{"compound": "Ge(110) with one F on each top Ge atom", "system": "etch step (*Ge)GeF3 + Br(g) → *Ge• + GeBrF3(g) (Br• breaking the last Ge-Ge back bond; once the site has reacted with 2 F2), 1.36 nm² cell", "method": "r2SCAN+rVV10", "germanium-bromine distance in the transition-state geometry, for the bond that forms [angstrom]": 2.88, "Ge-Ge interatomic distance at the saddle point, a bond the reaction breaks [angstrom]": 2.46, "lower bound on ν‡, the imaginary frequency at the saddle point [cm-1]": 153}